compound, space group, system, theory, remark, density of electronic states g(E) within roughly 0.2 eV on either side of the Fermi level [states/eV per atom]
SrMg2Au2Pb2, R-3m, -, rSCAN, -, 0.287
L12 TiRh3, -, (110) plane strained biaxially by +1.2%, r²SCAN, "doubtful: the k-mesh, or the interpolation on it, may be too coarse", 0.891
NiGe, C2/m, +1% biaxial strain in the (001) plane, DFT-LDA, -, 0.414
Ni2AgAl4, R-3m, -, DFT-LDA, -, 0.422